With DFT-r2SCAN, we obtain for Rb₂ZrV₂O₈ (P3̄) a crystallographic density D_x of 3.29 g/cm³, an energy above the convex hull of competing phases of 11 meV atom⁻¹ and an E_coh of 5.83 eV per atom.
Calculations on Co2Os3Ir4C (P-3m1) with time-dependent r²SCAN yield an energy loss at the strongest EEL peak by time-dependent density functional theory of 33.2 eV.
With DFT-r2SCAN, we obtain for NaMgF3 (Pm-3m) an ε_inf of 1.88.
With DFT-r2SCAN, we obtain for MgAl₂Se₄ (Fd3̄m) a minimum direct band gap in r2SCAN (starting point of the model) of 2.29 eV.
With PBEsol with the coupling to phonons, we obtain for LiZnAl6 (Fm-3m) a Sommerfeld coefficient of 10.17 mJ/(mol K²).
Calculations on KTaN₂ (Pna2₁) with DFT-r2SCAN yield a crystallographic density D_x of 5.56 g/cm³, an energy above the convex hull of competing phases of -244 meV atom⁻¹ and an E_coh of 5.72 eV per atom.
Calculations on Li₂HgGa (F4̄3m) with DFT-r2SCAN yield an average volume per atom of 16.3 A^3/atom.
With DFT-r2SCAN, we obtain for CuZn2AlS4 (I-42m) a crystallographic density D_x of 3.83 g/cm³, an energy above the convex hull of competing phases of 1 meV atom⁻¹ and an E_coh of 3.76 eV per atom.
With DFT-r2SCAN, we obtain for LiTi₂In (I4/mmm) a crystallographic density D_x of 5.08 g/cm³, an energy above the convex hull of competing phases of 166 meV atom⁻¹, an E_coh of 3.40 eV per atom and a DOS at the Fermi level of 0.81 per eV per atom.
Calculations on Cs₂LiBiCl₆ (Fm3̄m) with DFT-r2SCAN yield a high-frequency dielectric constant ε_∞ (r2SCAN) of 3.20.
With DFT-r2SCAN, we obtain for CaHf₂TiN₄ (R3̄m) (wavelength: 633, thickness: 10) a lowest plasma energy E_p over electric-field directions of 2.63 eV, a reflectance at 633 nm of 52 %, a −Re(ε)/Im(ε) at a wavelength of 633 nm of 0.75, a color coordinate L* of 67, an a* of 10 and a b* (yellowness/blueness) of 34.
Calculations on CsCuSe (Cmcm) with DFT-HSE06 yield a theoretical bandgap energy of 2.60 eV.
Calculations on (NO₂)BrF₆ (P1) with DFT-HSE06 yield a theoretical bandgap energy of 5.67 eV.
With r²SCAN+rVV10, we obtain for ZnIBr₂Cl (C2/c) (remark: without LO-TO splitting) a highest-frequency Γ mode without LO–TO splitting of 299 cm-1.
With r²SCAN+rVV10, we obtain for RuAsP (P2/m) a theoretical bandgap energy of 0.31 eV. As measured, RuAsP (phase not stated) has a band gap of 0.8 eV.
With r²SCAN+rVV10, we obtain for Sn4Sb3 (R-3m) an E_f of -0.01 eV per atom.
With optB86b-vdW, we obtain for MoI₂F₆ (Fmmm) an average volume per atom of 20.3 A^3/atom.
With r²SCAN with independent particles and HSE06's gap, where absorption reaches 1 per μm, we obtain for GeBrCl₄ (P3̄) (gap: HSE06, wavelength: 589, thickness: 500) (remark: by direct transitions alone, 2.17 eV above the indirect gap) a threshold energy hν for an absorption coefficient of 1 per micron of 4.59 eV.
With r²SCAN+rVV10, we obtain for CuSb3 (R-3m) a crystallographic density D_x of 7.50 g/cm³, an energy above the convex hull of competing phases of 123 meV atom⁻¹, an E_coh of 3.01 eV per atom and a DOS at the Fermi level of 0.46 per eV per atom.
Calculations on Zn2P2Se6 (C2/m) with r²SCAN+rVV10 yield a lowest zone-center optical phonon frequency of 45 cm-1 and a maximum phonon frequency ω_max at Γ (with NAC) of 483 cm-1.
Calculations on AuAlGeTe3 (R3m) with DFT-r2SCAN yield an ε_inf of 22.39.
With DFT-r2SCAN, we obtain for TcSiP (Cmc21) a crystallographic density D_x of 6.07 g/cm³, an energy above the convex hull of competing phases of 42 meV atom⁻¹ and an E_coh of 5.29 eV per atom.
With DFT-r2SCAN, we obtain for CsPd₄P₃ (P4/mmm) an E_f of -0.48 eV per atom.
Calculations on CuW₃O₉ (P4/mmm) with DFT-r2SCAN yield a transport spin polarisation P_t (negative for minority spin) of 6 %, a lowest Drude plasma frequency in any crystal direction of 3.88 eV, a largest plasma energy ħω_p along any direction of 4.15 eV, a resistivity–mean free path product of 20.2 10⁻¹⁶ Ω m², a product of bulk resistivity and mean free path along the most favourable axis of 19.4 10⁻¹⁶ Ω m² and a highest ρλ among the transport axes of 21.8 10⁻¹⁶ Ω m².
With DFT-PBEsol, we obtain for LiMgPS4 (I-4) an E_f of -0.85 eV per atom.
Calculations on SrMg₂In₂ (I4/mmm) with r²SCAN+rVV10 yield an E_f of -0.38 eV per atom.
Calculations on Cs₂MgSiO₄ (I4̄) with DD-r²SCANH with spin-orbit coupling yield a theoretical bandgap energy of 7.97 eV.
With r²SCAN+rVV10, we obtain for CsGdS₂ (R3̄m) a crystallographic density D_x of 5.02 g/cm³, an energy above the convex hull of competing phases of -162 meV atom⁻¹ and an E_coh of 4.94 eV per atom.
With phonons alone in PBEsol, at 300 K, we obtain for Pd₅CdP (P4/mmm) an electron mean free path at room temperature of 15.6 nm.
Calculations on LaGaO₃ (Imma) with DFT-r2SCAN yield a magnetic moment of 0.00 μB per atom.
Calculations on Rb2HfSe3 (C2/c) with r²SCAN+rVV10 yield an average volume per atom of 33.5 A^3/atom.
Calculations on Ca₄Cd₃H (I4̄m2) with DFT-PBEsol yield a ρ_el-ph (T = 300 K, lowest-resistivity direction) of 17.21 μΩ·cm, a ρ_max/ρ_min over crystal directions of 10.97, an electron-phonon resistivity at 77 K in the Ziman approximation of 5.09 μΩ·cm, a temperature coefficient of resistivity (TCR) due to electron-phonon scattering at room temperature of 0.36 % per K, a Drude relaxation time at room temperature of 13.9 fs and a Drude plasma frequency ω_p from PBEsol of 3.77 eV.